Computed values

Task: estimate the r²SCAN result for CrSe (chromium(II) selenide) (P63/mmc) (remark: not the ground state; without LO-TO splitting).
Answer: highest zone-center phonon 247 cm⁻¹